Computed values

At the r2SCAN+rVV10 level, the reaction Na-O + H2 → Na-H + H-O of one molecule with one Na-O bond in a-Na₂Si₂O₅ (at one 2.23 Å bond picked as typical, with the attacked Na bonded to 5 O, and the leaving O to 1 Si and 3 Na at angles of 97°, 97° and 134° to the bond, with the molecule beside it, before it reacts) (remark: a learned potential made the glass) shows a distance from the attacked Na to the leaving O of 2.22 Å, a distance from the attacked Na to the molecule's attacking H of 2.52 Å, a distance from the molecule's attacking H to the transferred H of 0.76 Å and a distance from the leaving O to the transferred H of 3.12 Å.